With PBEsol, we obtain for HfSi₃O₈ [C2, monoclinic] a ρ_calc of 3.017 g/cm³, a ⟨dNN⟩ of 1.646 Å and a mean nearest-neighbour (NN) distance of hafnium for a coordination number of 4 of 1.935 Å.
Calculations on ordered WTaS₁.₅Te₀.₅Se₂ [P3m1, trigonal] with rVV10 yield a ρ_calc of 8.114 g/cm³, a ⟨dNN⟩ of 2.566 Å, a cell parameter a of 3.396 Å, a c lattice constant of 26.01 Å, a mean nearest-neighbour (NN) distance of selenium for a coordination number of 3 of 2.597 Å and a mean nearest-neighbour (NN) distance of tellurium for a coordination number of 3 of 2.820 Å.
With PBEsol, we obtain for CaMg2Ni3H9 [P-3m1] a ρ_calc of 3.970 g/cm³, a ⟨dNN⟩ of 1.813 Å, a cell parameter a of 4.743 Å, a c lattice constant of 5.879 Å, a mean nearest-neighbour (NN) distance of calcium for a coordination number of 12 of 2.381 Å and a mean nearest-neighbour (NN) distance of magnesium for a coordination number of 12 of 2.381 Å.
With rev-vdW-DF2, we obtain for MgPbO₂ [P4mm, tetragonal] a ρ_calc of 6.251 g/cm³, a ⟨dNN⟩ of 2.104 Å, a mean nearest-neighbour (NN) distance of lead for a coordination number of 4 of 2.344 Å and a mean nearest-neighbour (NN) distance of magnesium for a coordination number of 4 of 2.024 Å.
With r²SCAN, we obtain for Rb2Au2I3Cl3 [P1] a ρ_calc of 4.835 g/cm³, a ⟨dNN⟩ of 2.632 Å, a cell parameter a of 7.519 Å, a b of 7.563 Å, a c lattice constant of 8.324 Å and a mean shortest distance from I to any other atom of 2.668 Å.
Calculations on Sb₃As [R3̄m, rhombohedral] with PBE yield a ρ_calc of 6.089 g/cm³, a ⟨dNN⟩ of 2.755 Å, a cell parameter a of 8.487 Å, a c lattice constant of 11.55 Å, a mean nearest-neighbour (NN) distance of antimony for a coordination number of 3 of 2.883 Å and a mean nearest-neighbour (NN) distance of arsenic for a coordination number of 3 of 2.755 Å.
Calculations on ordered Mg₀.₂₅Cd₀.₇₅O [Pm3̄m, cubic] with PBEsol yield a ρ_calc of 7.136 g/cm³, a ⟨dNN⟩ of 2.313 Å, a cell parameter a of 4.627 Å, a mean nearest-neighbour (NN) distance of cadmium for a coordination number of 6 of 2.313 Å and a mean nearest-neighbour (NN) distance of magnesium for a coordination number of 6 of 2.313 Å.
With PBEsol, we obtain for PdIrCo₃ [P2/m, monoclinic] a ρ_calc of 12.89 g/cm³, a ⟨dNN⟩ of 2.510 Å, a cell parameter a of 4.545 Å, a b of 2.601 Å, a c lattice constant of 10.48 Å and a conventional unit-cell parameter β of 98.42 °.
Calculations on VTaMoNbO₈ [Cmm2, orthorhombic] with PBE yield a ρ_calc of 6.549 g/cm³, a ⟨dNN⟩ of 2.012 Å, a cell parameter a of 6.722 Å, a b of 6.802 Å, a c lattice constant of 6.086 Å and a mean nearest-neighbour (NN) distance of tantalum for a coordination number of 6 of 2.014 Å.
Calculations on MgZnSnGeO6 [R3] with PBEsol yield a ρ_calc of 5.884 g/cm³, a ⟨dNN⟩ of 1.951 Å, a cell parameter a of 5.150 Å, a c lattice constant of 13.90 Å, a mean nearest-neighbour (NN) distance of tin for a coordination number of 6 of 2.070 Å and a mean nearest-neighbour (NN) distance of germanium for a coordination number of 6 of 1.931 Å.
With PBEsol, we obtain for Na₃YIn₂S₆ [C2/m, monoclinic] a ρ_calc of 3.777 g/cm³, a ⟨dNN⟩ of 2.697 Å, a cell parameter a of 6.649 Å, a b of 11.52 Å, a c lattice constant of 7.013 Å and a conventional unit-cell parameter β of 108.4 °.
With PBEsol, we obtain for ordered Cd₀.₂₅Hg₀.₇₅Te [P4̄3m, cubic] a ρ_calc of 7.396 g/cm³, a ⟨dNN⟩ of 2.810 Å, a cell parameter a of 6.503 Å, a mean nearest-neighbour (NN) distance of cadmium for a coordination number of 4 of 2.805 Å and a mean nearest-neighbour (NN) distance of mercury for a coordination number of 4 of 2.819 Å.
Calculations on Pd₃Pt₂NiSiGe₂ [Pm, monoclinic] with r²SCAN yield a ρ_calc of 12.04 g/cm³, a ⟨dNN⟩ of 2.420 Å, a cell parameter a of 6.428 Å, a b of 3.581 Å, a c lattice constant of 6.476 Å and a conventional unit-cell parameter β of 119.5 °.
With PBEsol, we obtain for SrLaSn₈ [Amm2, orthorhombic] a ρ_calc of 7.130 g/cm³, a ⟨dNN⟩ of 3.157 Å, a cell parameter a of 6.868 Å, a b of 4.648 Å, a c lattice constant of 17.16 Å and a mean nearest-neighbour (NN) distance of strontium for a coordination number of 13 of 3.473 Å.
With PBE, we obtain for ordered Al₀.₅Ga₀.₅P [P4̄m2, tetragonal] a ρ_calc of 3.157 g/cm³, a ⟨dNN⟩ of 2.382 Å, a mean nearest-neighbour (NN) distance of gallium for a coordination number of 4 of 2.388 Å and a mean nearest-neighbour (NN) distance of aluminum for a coordination number of 4 of 2.380 Å.
With PBEsol, we obtain for ordered HgTe₀.₇₅S₀.₂₅ [P4̄3m, cubic] a ρ_calc of 7.847 g/cm³, a ⟨dNN⟩ of 2.680 Å, a cell parameter a of 6.363 Å, a mean nearest-neighbour (NN) distance of tellurium for a coordination number of 4 of 2.810 Å and a mean nearest-neighbour (NN) distance of sulfur for a coordination number of 4 of 2.602 Å.